LuFeNO (No. 123), (110) facet, 4.6 Å film
functional: r2SCAN
density of states within about 0.2 eV of the Fermi level: 0.278 states/eV per atom
spin polarisation near the Fermi level: -99.99 %
largest spin moment on one atom: 3.542 μB

BaAuSn (No. 44), (100) facet, 9.9 Å film
functional: r²SCAN+SOC
density of states within about 0.2 eV of the Fermi level: 0.310 states/eV per atom

Hf4ZrRh (No. 123)
functional: r2SCAN
density of states within about 0.2 eV of the Fermi level: 0.952 states/eV per atom

Mg8Bi (I4/mmm), (100) surface, 14.6 Å film
functional: PBEsol
density of states within about 0.2 eV of the Fermi level: 0.410 states/eV per atom

Ag4Cu, film with its surfaces parallel to the (001) planes, about 9 Å thick ({111} on the underlying cubic axes), with Li for the outermost Ag
functional: WC
density of states within about 0.2 eV of the Fermi level: 0.302 states/eV per atom

La2NiAgZn (No. 11), (010) facet, 6.7 Å film
functional: PBEsol
density of states within about 0.2 eV of the Fermi level: 0.897 states/eV per atom

Heusler ErPd2In
functional: r2SCAN
density of states within about 0.2 eV of the Fermi level: 1.105 states/eV per atom
mean Fermi velocity: 3.195 10⁵ m/s
spin polarisation near the Fermi level: -58.54 %
largest spin moment on one atom: 2.938 μB

PtGaSi (No. 129), (100) facet, 10.3 Å film
functional: r2SCAN
remark: doubtful
density of states within about 0.2 eV of the Fermi level: 0.393 states/eV per atom

ZrPd3 (No. 139), (100) facet, 4.0 Å film
functional: r2SCAN
density of states within about 0.2 eV of the Fermi level: 0.726 states/eV per atom

Y5CuTe4 (No. 87), (110) facet, 20.1 Å film
functional: HSE06
remark: doubtful: the average over energy may be far from the value at the Fermi level itself, and can even change the other way
density of states within about 0.2 eV of the Fermi level: 0.296 states/eV per atom

Mg2GaGe (No. 11), (010) facet, 7.9 Å film
functional: LDA
density of states within about 0.2 eV of the Fermi level: 0.433 states/eV per atom

Ti2Nb3N5 (I4/mmm), (110) surface, 6.5 Å film
functional: HSE06
density of states within about 0.2 eV of the Fermi level: 0.403 states/eV per atom

Ta4AlSi (No. 97), (100) facet, 12.4 Å film
functional: HSE12s
density of states within about 0.2 eV of the Fermi level: 0.548 states/eV per atom

RhAg8 (No. 139), (110) facet, 12.0 Å film
functional: rVV10
density of states within about 0.2 eV of the Fermi level: 0.415 states/eV per atom

ZrPdIn2 (No. 123)
functional: r2SCAN
density of states within about 0.2 eV of the Fermi level: 0.382 states/eV per atom
mean Fermi velocity: 6.460 10⁵ m/s

YZrAs (No. 139), (100) facet, 4.0 Å film
functional: HISS
density of states within about 0.2 eV of the Fermi level: 1.043 states/eV per atom

PtNi2Si3 (No. 160)
functional: r2SCAN
density of states within about 0.2 eV of the Fermi level: 0.398 states/eV per atom

Zr2Co2Al (No. 127)
functional: LDA
density of states within about 0.2 eV of the Fermi level: 0.967 states/eV per atom

Mg4IrPdIn2 (No. 187), (11-20) facet, 11.5 Å film
functional: LDA
density of states within about 0.2 eV of the Fermi level: 0.563 states/eV per atom

WRhPtNi (No. 119), (100) facet, 3.8 Å film
functional: rev-vdW-DF2
density of states within about 0.2 eV of the Fermi level: 1.180 states/eV per atom

Hf3RhCo2 (Cmmm), (100) surface, 9.0 Å film
functional: SG4
density of states within about 0.2 eV of the Fermi level: 0.685 states/eV per atom

Ta2CSb2 (No. 166), atomically thin sheet, 2 layers
functional: r²SCAN+D3(BJ)
density of states within about 0.2 eV of the Fermi level: 0.403 states/eV per atom

HfNb2MoC4 (C2/m)
functional: BEEF-vdW
density of states within about 0.2 eV of the Fermi level: 0.436 states/eV per atom

Nb2CrRuN2 (No. 99), (110) facet, 6.4 Å film
functional: r2SCAN
density of states within about 0.2 eV of the Fermi level: 0.673 states/eV per atom

D019 Ti3Sn (No. 194), (10-10) facet, 5.1 Å film
functional: rev-vdW-DF2
density of states within about 0.2 eV of the Fermi level: 2.034 states/eV per atom

InAuNiSn (C2/m), (010) surface, 8.3 Å film
functional: SOGGA
density of states within about 0.2 eV of the Fermi level: 0.585 states/eV per atom

RbCuTe3 (No. 15), (001) facet, 15.4 Å film
functional: r²SCAN+SOC
density of states within about 0.2 eV of the Fermi level: 0.372 states/eV per atom

TiMoCu (No. 129), (100) facet, 6.2 Å film
functional: PBEsol
density of states within about 0.2 eV of the Fermi level: 1.206 states/eV per atom

AgCu3 (No. 74), (001) facet, 14.7 Å film
functional: HSE06
remark: doubtful
density of states within about 0.2 eV of the Fermi level: 0.222 states/eV per atom

Cu4Al (No. 11)
functional: LDA
density of states within about 0.2 eV of the Fermi level: 0.290 states/eV per atom

TaNb2Mo3 (No. 123)
functional: PBEsol
density of states within about 0.2 eV of the Fermi level: 0.584 states/eV per atom

Ti4AuIn3 (No. 123), (110) facet, 10.4 Å film
functional: HSE06
density of states within about 0.2 eV of the Fermi level: 0.718 states/eV per atom